DFT results

| Compound | System | Functional | Remark | Result |
|---|---|---|---|---|
| CCHCHC/TiN(100) with mixed N/Ti termination | - | rev-vdW-DF2 | - | shortest interfacial C–N bond, adsorbate C to surface N 1.40 Å; shortest interfacial C–Ti bond, adsorbate C to surface Ti 2.15 Å; d_max(C-C) within the adsorbate 1.49 Å; internal C-H bond length of the adsorbate 1.10 Å |
| CF2 on Si(100)-(2×1) bearing a NH2–H pair on every dimer in the same-side (non-alternating) arrangement along the row | coverage 0.85 per nm², intact | r²SCAN+rVV10 | at best metastable, as a reacted form is lower in r2SCAN+rVV10 | closest bonding distance of adsorbate C to surface N 1.55 Å; largest change in carbon-fluorine bond length on adsorption 0.115 Å |